{"compound": "BaSr2GeBr2", "space_group": "P-3m1", "method": "HSE06", "computed smallest direct gap [eV]": 0.92}
{"compound": "NaAs4O6Br", "space_group": "C2/m", "method": "HSE06", "computed smallest direct gap [eV]": 4.52}